First-principles data

WC predicts that L12 Pd3Au has a theoretical bandgap energy of 0.0 eV. DFT (LDA) predicts that AuS2Cl (C2221) (+1% uniaxial deformation along [100]) has a hole effective mass (harmonic mean over directions) of 1.415 m_e, a median photon energy hν for optical transitions of 2.237 eV, a strain energy E_s of 0.699 meV atom⁻¹ and a uniaxial stress σ (positive in tension) of 1.042 GPa. SevenNet-l3i5 (machine-learned potential) predicts that Co2PtNi (Amm2) (remark: without LO-TO splitting) has a top zone-centre optical mode of 260 cm⁻¹. DFT-HSE06 gives rhombohedral Al4C3 (R-3m) (+2.25% shear strain between [0001] and [11-20]) a theoretical bandgap energy of 2.1 eV. In the lab, unstrained Al4C3 (R-3m) shows a band gap of 3.0 eV (approximate value).